* rhombohedral Sr₂Cu₃Ge [R3̄m, #166], on the lattice of Sr2Pd3Ge: PBEsol (remark: without LO-TO splitting) highest optical phonon frequency at Γ 152 cm^-1
* orthorhombic Ag₂CdHfS₂Te₂ [Fmm2, #42]: PET-OMat-S (machine-learned potential) average volume per atom 29.3 Å3/atom